Simulation summary

BN [F$\bar{4}$3m], Zr incorporated on the B sublattice (ZrB), q = +1, without phonon-carrier scattering by r²SCAN + T-matrix and Boltzmann transport (remark: this method missed its lab check on dopants that give free carriers; the defect's scattering is probably a little low) -> lattice thermal conductivity at 300 K (1e17 defects/cm³) 808 W/(m K), lattice thermal conductivity at 300 K (1e18 defects/cm³) 772 W/(m K), lattice thermal conductivity at 300 K (1e19 defects/cm³) 614 W/(m K), lattice thermal conductivity at 300 K (1e20 defects/cm³) 270 W/(m K), lattice thermal conductivity at 300 K (1e21 defects/cm³) 65.7 W/(m K)
diamond cubic Si [Fd$\bar{3}$m], defect pair of substitutional Se and H in an interstitial position (Se$_{\mathrm{Si}}$–H$_{\mathrm{i}}$), total spin moment of 0 μB in the +1 charge state and 1 μB in the 0 charge state by HSE06 (remark: depends on the cell's size; such values missed their lab check) -> relaxation energy (charge +1, from the geometry of charge 0) 0.03 eV, Huang Rhys factor (charge +1, from the geometry of charge 0) 1.2, effective phonon energy (charge +1, along the +1/0 configuration coordinate) 25 meV, relaxation energy (charge 0, from the geometry of charge +1) 0.02 eV, Huang Rhys factor (charge 0, from the geometry of charge +1) 1.1, effective phonon energy (charge 0, along the +1/0 configuration coordinate) 23 meV
amorphous Ga-Zn oxide (Ga:Zn = 2:1), O atom (neighbours Ga at 1.84 Å (which has 4 O), Ga at 1.86 Å (3 O), Zn at 1.95 Å (4 O); 3.28 Å from the defect) at an O vacancy (charge +1; the missing O was bonded to 2 Ga and 1 Zn; nearest metals Ga at 1.9 Å, Zn at 2.0 Å, Ga at 2.2 Å, Ga at 3.2 Å and Ga at 3.5 Å) by HSE06 on r²SCAN geometries (remark: a learned potential made the glass; this form is never the stable one in HSE06) -> net s spin on the atom (in its PAW sphere) 0.005 electrons, net p spin on the atom (in its PAW sphere) 0.041 electrons
RuO(CH$_2$CHCHCH$_2$)(a) → RuO(a) + CH$_2$CHCHCH$_2$(a) on the ruthenium (10$\bar{1}$5) surface by optB88-vdW//rev-vdW-DF2 (remark: the same calculation in rev-vdW-DF2 missed its lab check; a bond is so stretched that an adsorbate may be little more than its pieces; the path may not begin at the reactant's pose; no saddle, as the path falls straight to the products) -> energy of the proposed path's top above the adsorbed reactant 0.21 eV
polar orthorhombic (Pca21) ZrO$_2$ with Sr on 3.12% of the cation sites and compensating vacancies on 1.56% of the O sites, film orientation (111), biaxial strain -3%, alloy model: one Zr$_{31}$SrO$_{63}$ SQS, domain state: single, tensor axes: 1 = long axis, 3 = P direction from the fluorite reference by r2SCAN (remark: not checked against measurements) -> elastic constant C11 399 GPa, elastic constant C22 370 GPa, elastic constant C33 355 GPa, elastic constant C23 119 GPa, elastic constant C13 129 GPa, elastic constant C12 165 GPa
gas-phase dissociative ionization e⁻ + OsCp2 → OsCp + Cp⁺ + 2 e⁻ by r²SCAN-D4//ωB97X-D3(BJ) (remark: not checked against measurements; a structure keeps a stray imaginary mode) -> thermochemical threshold energy at 0 K 14.68 eV
amorphous SiO$_2$ surface at a coverage of 4.1 OH per nm², surface O atom (bonded to 2 Si, and to Hf of the adsorbate; 0.7 Å below the adsorbate-free surface's top heavy atom) beside intact adsorbed Hf(NEtMe)4, θ = 0.69 nm⁻² by HSE06 ΔSCF on r²SCAN+rVV10 geometries (remark: its lab check passed, but had no case like this; one small patch, and a learned potential made the glass; the surface is metastable, as it has a lower form; at best metastable, as a reacted form is lower) -> core-level O 1s binding energy (from the vacuum level of the adsorbate-free surface, calibrated to one measured line) 537.39 eV, core-level O 1s binding-energy shift (relative to the substrate's own line) -0.78 eV
polar orthorhombic (Pca21) ZrO$_2$ with Sc on 3.12% of the cation sites and Cl on 1.56% of the anion sites, stress-free, Zr$_{31}$ScO$_{63}$Cl SQS supercell, one configuration by HSE06 (remark: not checked against measurements) -> lattice constant a 5.283 Å, lattice constant b 5.070 Å, lattice constant c 5.095 Å
an extra Li atom in amorphous Sc2O3, charge +1, Fermi level at mid-gap, mean over cells' lowest sites by HSE06 on r²SCAN geometries (remark: not checked against measurements; a learned potential made the glass) -> solution energy (against a free Li atom) -3.57 eV
amorphous In-Ga-O with In:Ga = 2:1, In atom (neighbours O at 2.08, 2.17, 2.20 and 2.21 Å; nearest metal In at 3.11 Å; 1.81 Å from the defect) with the most spin in its sphere at an O vacancy (charge +1; the missing O was bonded to 2 In and 2 Ga; nearest metals In at 1.8 Å, Ga at 2.0 Å, In at 2.3 Å, Ga at 2.8 Å and Ga at 3.4 Å) by HSE06 on r²SCAN geometries (remark: not checked against measurements; a learned potential made the glass; it may ionize in a larger cell; this method's Ga and In couplings were 30 to 70% too small in two measured radicals; the isotropic part lacks core polarization; this form is never the stable one in HSE06) -> isotropic ¹¹⁵In hyperfine coupling 3104 MHz, principal ¹¹⁵In hyperfine value (smallest in size) 3031 MHz, principal ¹¹⁵In hyperfine value (middle in size) 3032 MHz, principal ¹¹⁵In hyperfine value (largest in size) 3249 MHz
isolated neutral V–Ga diatomic system, lowest-energy state found, zero impact parameter, as a function of c.m. collision energy by scalar-relativistic MP2 (remark: not checked against measurements; less sure, as one determinant describes the pair poorly; far from CCSD(T), as second order isn't enough) -> distance of closest approach (at 10 eV) 1.509 Å
gaseous GeMe(NMe2)⁺, doublet, cation of: (dimethylamido)(methyl)germanium by ωB97X-D3(BJ) -> zero-point energy 3.251 eV
WO2F2 adsorbed on W(110) by rev-vdW-DF2 -> shortest bond from adsorbate W to surface W 2.60 Å, shortest bond from adsorbate O to surface W 2.12 Å, W-F bond length within the adsorbate 1.88 Å, W-O bond length within the adsorbate 2.08 Å
aqueous half-reaction [SnCl2(H2O)4]²⁺ + 2 e⁻ ⇌ [SnCl2(H2O)2] + 2 H2O by PBE0-D3(BJ)/SMD//B3LYP-D4 with no outer waters and a literature proton hydration energy (remark: the same calculation in ωB97M-V/SMD missed its lab check; the method's mean absolute error on like measurements is 0.38 V) -> standard reduction potential vs SHE 0.90 V
EtOH adsorbed on bare bixbyite Y2O3(111), coverage 0.52 per nm², reacted: split into C2H5O (on Y) and H (on O), 1 O-H bond opened by ωB97M-V//r²SCAN+rVV10 (remark: other products may be lower) -> reactive adsorption energy from the gas (negative if exothermic) -2.73 eV
polar orthorhombic (Pca21) Hf$_{0.5}$Zr$_{0.5}$O$_2$ with Ti on 6.25% of the cation sites, (111) film, biaxial strain ε = +1%, one quasi-random cation arrangement in a Hf$_{15}$Zr$_{15}$Ti$_2$O$_{64}$ cell by r²SCAN+rVV10 -> effective coordination number of Ti 5.6, mean bond length of Ti 1.996 Å, effective coordination number of Hf 6.7, mean bond length of Hf 2.133 Å, effective coordination number of Zr 6.7, mean bond length of Zr 2.147 Å
freestanding (111)-oriented Hf$_{0.5}$Zr$_{0.5}$O$_2$ thin film 5 cation layers thick, cut from the ferroelectric orthorhombic Pca2_1 phase, P$_s$ along c, interleaved Hf and Zr atomic layers, double-sided HCl adsorption, 1 per side per 45 Å² cell by r²SCAN+rVV10 (remark: not checked against measurements; sensitive to the arrangement of H; the k-mesh can miss a band edge) -> ionisation energy (polarization's positive face) 6.25 eV, ionisation energy (polarization's negative face) 7.84 eV, electron affinity (polarization's positive face) 3.30 eV, electron affinity (polarization's negative face) 4.90 eV, theoretical band gap (counting any surface states) 2.95 eV
Rh(CO)⁻ formation from gaseous Rh(CO)(NH$_3$) by electron-induced dipolar dissociation with loss of NH$_3$⁺ by ωB97M-V//ωB97X-D3(BJ) (remark: not checked against measurements; unsure, as CCSD(T) disagrees) -> thermochemical threshold energy at 0 K 10.52 eV
gaseous NiOCl, name: chlorooxonickel by ωB97M-V without VV10//ωB97X-D3(BJ) -> dipole moment 0.84 D
Sc$_2$Ni$_2$Sn [P4/mbm], r2SCAN-relaxed structure by LAK -> ballistic conductance per area (across the (001) plane) 0.811 ×10¹⁵ S/m², ballistic conductance per area (across the (100) plane) 0.425 ×10¹⁵ S/m², ballistic conductance per area (across the (110) plane) 0.397 ×10¹⁵ S/m², ballistic conductance per area (across the (101) plane) 0.794 ×10¹⁵ S/m², ballistic conductance per area (across the (111) plane) 0.763 ×10¹⁵ S/m²
AlN(10-10), with one OH on each top Al and one H on each top N, after replacing 6.5 OH per nm² by Cl, 0.93 nm^2 surface supercell by r²SCAN+rVV10 (remark: the starting surface has a lower form) -> mean Bader charge (added Cl bonded to 1 Al) -0.82 e, mean Cl-Al bond length (added Cl bonded to 1 Al) 2.115 Å
W(110)/TiN(001)/W(110) stack (bcc W, 6 atomic planes of rocksalt TiN), stack listed bottom to top, 15:12:15 surface unit cells, maximum strain 2.2%, twist between close-packed rows of successive crystals 8° then 8° by r2SCAN (remark: an idealized interface) -> net Bader charge per area of the lower W 0.7 e/nm², net Bader charge per area of the TiN -1.5 e/nm², net Bader charge per area of the upper W 0.7 e/nm²
HfO$_2$ [P2$_1$/c], baddeleyite, a < b < c, β = 100°, compressive load ∥ [001], other σ$_{ij}$ = 0 by r2SCAN -> transverse strain (along [010], at 12% compressive strain) 2.7 %, transverse strain (along [010], at 14% compressive strain) 2.9 %, transverse strain (along [010], at 16% compressive strain) 3.3 %, transverse strain (along [010], at 16.5% compressive strain) 3.3 %, transverse strain (along [010], at 17% compressive strain) 3.4 %, transverse strain (along [010], at 18% compressive strain) 3.7 %
amorphous In-Ga-Zn oxide (In:Ga:Zn = 3:1:1), In atom (bonded to 5 O at 2.03 to 2.30 Å), defect-free, quenched sample 4 by HSE06 on r²SCAN geometries (remark: such values missed their lab check, which had only other elements; a learned potential made the glass) -> quadrupole coupling C_Q of ¹¹⁵In -213 MHz